Calculated properties

bare Ru(0001) surface, O atom (bonded to C and Si, and to Ru of the surface; one of 2 alike) of intact adsorbed (3-aminopropyl)triethoxysilane, surface concentration Γ = 0.63 nm⁻²; RPBE ΔSCF on r2SCAN+rVV10 geometries (remark: its lab check passed, but had no case like this); binding energy of the O 1s photoemission line (zero at the Fermi level, calibrated using one measured line): 532.78 eV
bare cubic TaN(100), recoil ejection of Ta from the surface, kick along the outward normal to the Ta atom, which has 5 Ta-N bonds to the surface and lies 0.35 Å below the highest atom, 0.77 nm² cell at 0 K, one trajectory after a recoil of 9.477 eV; r2SCAN molecular dynamics; highest force resisting the escape of Ta from the surface: 4.65 eV/Å; height of the Ta atom above its initial position when the force peaks: 1.62 Å; angle between the flight direction and the surface normal as the Ta comes clear: 8 °; lateral KE of the ejected Ta as it comes clear: 0.01 eV; E<sub>kin</sub> of the slab at the instant the ejected Ta clears the surface: 0.72 eV; maximum atomic displacement in the slab as the Ta atom clears the surface: 0.18 Å
gas-phase formation of WH<sub>4</sub>Cl<sub>2</sub> and AlH<sub>2</sub>Cl from WH<sub>3</sub>Cl<sub>3</sub> and AlH<sub>3</sub> via ligand exchange; PW6B95-D3(BJ)//ωB97X-D3(BJ) (remark: not checked against measurements); enthalpy change from reactants to products at 298 K: -52.5 kJ mol⁻¹
gas-phase dissociative electron attachment e⁻ + YCp2(SiH3) → YCp(SiH3)⁻ + Cp; B2GP-PLYP-D3(BJ)//ωB97X-D3(BJ) (remark: not checked against measurements); thermodynamic threshold energy at 0 K: 3.97 eV
bare m-HfO<sub>2</sub>(-111) surface, reacted SiMe3F (split into C3H9Si (on O) and F (on Hf)), surface concentration Γ = 0.76 nm⁻²; r2SCAN on r2SCAN+rVV10 geometries (remark: other products may be lower); adsorbate-induced vacuum level shift relative to the adsorbate-free surface: -0.40 eV
silicon, pair made of a substitutional Au atom and Mn at an interstitial site, charge -1, spin 5/2, about C3v symmetry, nucleus: Si with 4 Si at 2.32 to 2.44 Å and 1 Mn at 2.50 Å, 2.5 Å from the atom with the most spin, mean of 3 alike; DD-PBE0 on HSE06 geometries (remark: sensitive to the k-mesh; the isotropic part lacks core polarization); ²⁹Si isotropic hyperfine coupling constant: 3.38 MHz; anisotropic part b of the silicon-29 hyperfine interaction (where A∥ = a + 2b): 1.20 MHz
reaction MoH(Cp)* → Mo(Cp)* + H* on Mo/Si-terminated tetragonal MoSi2(110); r2SCAN+rVV10//rev-vdW-DF2 (remark: the same calculation in rev-vdW-DF2 missed its lab check; the top lies below the separated reactants or products); activation barrier relative to the adsorbed reactant: 0.85 eV
corundum (aluminium oxide), pair made of a vacant O site and a vacant O site, μ<sub>tot</sub>(q = -1) = 1 μB, μ<sub>tot</sub>(q = -2) = 0 μB; HISS; offset ΔQ of the potential energy curve minima for charge states -1 and -2: 1.94 amu^½ Å; largest atom displacement on changing charge state, -1/-2: 0.22 Å
(10-10) face of beta-Si<sub>3</sub>N<sub>4</sub> carrying 4.5 NH<sub>2</sub> sites and 4.5 NH sites per nm², band of the rock of CH3 bonded to N (the highest in wavenumber of 3 such; 3 modes per cell) at the reacting site after the step N-H* + Hf(NMe2)4 → N-Hf(NMe2)3* + HNMe2, A<sub>cell</sub> = 1.3 nm²; r2SCAN+rVV10 (remark: such values missed their lab check in r2SCAN+rVV10; the product may have lower forms); harmonic frequency ω of the band's lowest-frequency mode: 1265 cm⁻¹; max. harmonic freq. in the band: 1278 cm⁻¹; harmonic wavenumber for polarization perpendicular to the surface: 1277 cm⁻¹; ν̃_harm for in-plane polarised light: 1268 cm⁻¹
the reaction Ta(N(CH3)2)2* → Ta(N(CH3)2)* + N(CH3)2* on Al-terminated Al3Ta(110) precovered with 17.2 Al per nm², 1.4 nm² cell; optB88-vdW//rev-vdW-DF2 (remark: this method puts whole depositions too far uphill; the surface itself rearranges; an adsorbed state may be short-lived); ΔE<sub>rxn</sub> (species adsorbed separately): -0.23 eV
2H-molybdenum ditelluride, Mo-site Na, Δμ<sub>i</sub> = 0 for all elements, relative to the elemental phases; r2SCAN+rVV10 with HSE06 band edges (remark: not checked against measurements); defect formation energy at mid-gap: 2.90 eV; stable charge state q at midgap E<sub>F</sub>: -1 e
reaction CH2C(C)CH* → CH2CC* + CH* on Al-terminated RuAl(100) precovered with 1.9 tmm per nm², 1.07 nm² cell, tmm: trimethylenemethane; harmonic transition-state theory on optB88-vdW//rev-vdW-DF2 (remark: the same calculation in rev-vdW-DF2 missed its lab check on clean surfaces' barriers; the barrier may be far too high, as the path may not begin at the reactant's lowest pose); decadic logarithm of the forward rate coefficient in s⁻¹ at 200 °C: -1.7; decadic logarithm of the forward rate coefficient in s⁻¹ at 300 °C: 0.9; base-10 logarithm of the per-site reverse rate constant in s⁻¹ at 300 °C and unit coverages: 1.2